Simulation summary

ordered Zr0.75Hf0.25O2 in P-4m2, +0.75% biaxial strain in the (001) plane by DFT (PBEsol) -> length of lattice vector a 3.605 Å, cell parameter along the c axis 10.30 Å, density 7.199 g/cc, avg. NN distance r_NN 2.079 Å, smallest first-neighbour distance of oxygen 2.071 Å, distance from O to its farthest first-shell neighbor 2.082 Å
anatase-type ZrO2 in I41/amd, +2% biaxial strain in the (001) plane by r2SCAN meta-GGA -> lowest optical phonon frequency at Γ (imaginary shown as negative) 140.1 1/cm, relative permittivity ε_r (electronic contribution, averaged over directions) 4.138, mean long-wavelength refractive index 2.034, birefringence (n_e − n_o) -0.027; vs experiment: unstrained ZrO2 (baddeleyite, P21/c): size of the birefringence = 0.07 (single crystal, at 589 nm); unstrained ZrO2 (phase not stated): electronic permittivity = 4.8 (from refractive index squared), refractive index = 2.13
YTiSi in P4/nmm by DFT (PBE) (remark: without LO-TO splitting) -> highest-frequency Γ mode without LO–TO splitting 292 1/cm
Sn2CSi5 in P-42m by DFT (PBEsol) -> incompressibility 85 GPa